DFT results

The (11-20) surface of TiTaSi2 in R-3m (3.6 Å film) was studied in r²SCAN, where its computed band gap equals 0.00 eV.
The (11-20) face of delafossite copper indium oxide in R-3m (6.7 Å film) was studied in HSE06, where its computed band gap equals 1.44 eV.
Within LDA, the (11-20) face of Mg4SSe3 in R3m (10.3 Å film) is found to have a computed band gap of 2.73 eV.
A (0001)-oriented film of Al2O3 (aluminium oxide) (about 9 Å thick, with Sc for the outermost Al) was studied in HSE06, where its computed band gap equals 2.71 eV.
The (010) face of α-lead difluoride (7.7 Å film) was studied in GGA-PBEsol, where its computed band gap equals 4.35 eV. In experiments on bulk PbF2 (CaF2 type, Fm-3m), the band gap is 5.0 eV (approximate).
A 2D sheet of Ti2CO2 in I-4m2 (1 layer) was studied in LDA, where its computed band gap equals 1.00 eV.
A sheet of Bi3SbTe6 in Cm (1 layer) was studied in r²SCAN, where its computed band gap equals 1.22 eV.
The (110) face of sphalerite-type cadmium(II) telluride (13.8 Å film) was studied in HSE06@PBE, where its computed band gap equals 1.94 eV. In the lab, bulk CdTe (F-43m) shows a band gap of 1.45 eV (bulk).